DFT results

ωB97M-V//ωB97X-D3(BJ) predicts that the gas-phase dissociative electron attachment e⁻ + GeCl2(OEt) → GeCl2 + OEt⁻ (remark: not checked against measurements) has a thermochemical threshold at 0 K of 0.04 eV.
r2SCAN predicts that an O atom (bonded to 1 Ga and 3 Zn; 3.31 Å from the defect) at an O vacancy holding one H (charge +1; as H on metal; the missing O was bonded to 2 In and 2 Zn; nearest metals Zn at 1.8 Å, Zn at 1.9 Å, In at 2.2 Å, In at 2.6 Å and Ga at 3.4 Å) in amorphous In-Ga-Zn oxide (In:Ga:Zn = 2:1:2) (remark: not checked against measurements; a learned potential made the glass; without the cell's charged background, about 0.2 eV higher per unit of positive charge; with the core hole its sign may differ) has an O 1s BE shift (initial state only) vs. mean O BE of the defect-free film of -0.13 eV and a change in the atom's initial-state O 1s binding energy on introducing the defect of 0.03 eV.
PBEsol predicts that interstitial-type O defect in an electrode/dielectric/electrode stack of TiN(001) and amorphous Ta2O5 with 5.2 more O per square nanometre (2.3 Å inside the electrode from interface 1, 8.6×10¹³ per cm²) (remark: one site in one model; the defect moves or rebonds away from this site; includes a wider rearrangement of the stack; not checked against measurements) has an E_f at the electrode's EF (O2 molecule reference) of -0.01 eV.
r2SCAN gives an O atom (bonded to 2 In and 1 Ga; 2.77 Å from the defect) at an O vacancy holding two H (charge 0; as two H on metals; the missing O was bonded to 1 In, 1 Ga and 1 Zn; nearest metals Ga at 2.0 Å, Zn at 2.2 Å, In at 2.2 Å, Ga at 3.0 Å and Zn at 3.7 Å) in amorphous InGaZnO4 of low density (4.75 g/cm³) (remark: not checked against measurements; a learned potential made the glass; with the core hole its sign may differ) an O 1s BE shift (initial state only) vs. mean O BE of the defect-free film of -0.07 eV and a change in the atom's initial-state O 1s binding energy on introducing the defect of -0.16 eV.
harmonic transition-state theory on r²SCAN+rVV10//rev-vdW-DF2 predicts that Mo(CO)6* dissociation to Mo(CO)5* + CO* on Mo3Si(110)-Si (remark: the same calculation in rev-vdW-DF2 missed its lab check on barriers) has a base-10 logarithm of the forward reaction rate constant in s⁻¹ at 200 °C of 3.9, a base-10 logarithm of the forward reaction rate constant in s⁻¹ at 300 °C of 5.3, a base-10 logarithm of the forward reaction rate constant in s⁻¹ at 400 °C of 6.3 and a log10 of the reactive sticking probability at 300 °C of -7.2.
ωB97X-V predicts that the transition state of the gas-phase protolysis Ni(acac)2 + N2H4 → Ni(NH2NH)(acac) + Hacac (singlet path, step 2 of 2; Hacac: acetylacetone (enol), acac: acetylacetonate) (remark: spin-contaminated) has an absolute frequency of the imaginary mode of 720 cm⁻¹ and a q_Hirshfeld (first reactant fragment) of -0.34 e.
ωB97M-V//ωB97X-D3(BJ) predicts that the gas-phase reaction MoOCl(OH)⁻ → MoCl(OH)⁻ + O (remark: not checked against measurements) has an E_diss at 0 K of 6.84 eV.
r²SCAN+rVV10 gives an N atom (bonded to 3 H, and to Ir of the surface) of intact adsorbed NH3 on adsorbate-free Ir (111) facet (coverage 0.98 per nm²) an internuclear distance of the nitrogen-hydrogen bond of 1.02 Å, a nitrogen–iridium bond distance to the surface of 2.14 Å and a z coordinate relative to the highest non-hydrogen atom of the slab without adsorbate of 2.2 Å.